[DFT (r2SCAN)] ScZr2Co [P4mm]: average volume per atom = 20.1 Å³ per atom